Computed values

With r2SCAN meta-GGA, we obtain for CdHgMg$_{2}$Te$_{4}$ [P3m1, No. 156] (+2% biaxial strain parallel to (0001)) an energy difference ΔE with respect to the unstrained lattice of 5.914 meV/atom and a mean in-plane stress (negative in compression) of 1.342 GPa.

With PET-MAD-S 1.6 (machine-learned potential), we obtain for WZ InP (-0.75% [1$\bar{1}$00] uniaxial strain) an energy difference ΔE with respect to the unstrained lattice of 0.371 meV/atom and a tension-positive uniaxial stress of -0.613 GPa.

With DFT-LDA, we obtain for ordered Hg$_{0.25}$Mg$_{0.75}$Te [Amm2, No. 38] (+2% [001] uniaxial strain, lateral dimensions fixed) an energy difference ΔE with respect to the unstrained lattice of 2.036 meV/atom and a tension-positive uniaxial stress of 0.968 GPa.

Calculations on Cd$_{2}$PbSeTe$_{2}$ [Cm, No. 8] (+1.5% [010] uniaxial strain) with DFT (PBEsol) yield an energy difference ΔE with respect to the unstrained lattice of 0.713 meV/atom and a tension-positive uniaxial stress of 0.431 GPa.

With PBEsol+D3(BJ), we obtain for CdO$_{8}$Sn$_{3}$Zn [Cm, No. 8] (+1% [010] uniaxial strain) an energy difference ΔE with respect to the unstrained lattice of 0.903 meV/atom and a tension-positive uniaxial stress of 2.216 GPa.

Calculations on AlN (+3.38% [0001]/[11$\bar{2}$0] shear strain) with r²SCAN+D3(BJ) yield an energy difference ΔE with respect to the unstrained lattice of 4.553 meV/atom and a τ$_{shear}$ of 4.185 GPa.

With CHGNet 0.3.0 (machine-learned potential), we obtain for CaF2-type CoSi$_{2}$ (+3% biaxial strain parallel to (110)) an energy difference ΔE with respect to the unstrained lattice of 10.40 meV/atom and a mean in-plane stress (negative in compression) of 4.468 GPa.

With DFT (PBEsol), we obtain for β-PbO2 [P42/mnm] (+1.5% uniaxial strain along [100], other dimensions held) an energy difference ΔE with respect to the unstrained lattice of 1.373 meV/atom and a tension-positive uniaxial stress of 2.049 GPa.

With MACE-MPA-0 (machine-learned potential), we obtain for V2AlC MAX phase [P63/mmc] (-0.5% biaxial strain in the (11-20) plane) an energy difference ΔE with respect to the unstrained lattice of 0.644 meV/atom and a mean in-plane stress (negative in compression) of -1.711 GPa.

Calculations on AlPdTi [P6$_{3}$/mmc, No. 194] (-1% biaxial strain parallel to (0001)) with EAM (force field) yield an energy difference ΔE with respect to the unstrained lattice of 2.008 meV/atom and a mean in-plane stress (negative in compression) of -1.896 GPa.

With r2SCAN meta-GGA, we obtain for AlGaN$_{4}$Sc$_{2}$ [P4/mmm, No. 123] (+2.4% biaxial strain in (001), no Poisson relaxation) an energy difference ΔE with respect to the unstrained lattice of 17.71 meV/atom and a mean in-plane stress (negative in compression) of 10.98 GPa.

Calculations on AsI$_{6}$Li$_{2}$Tl [R$\bar{3}$, No. 148] (-1% [0001] uniaxial strain) with DFT (PBEsol) yield an energy difference ΔE with respect to the unstrained lattice of 0.146 meV/atom and a tension-positive uniaxial stress of -0.130 GPa.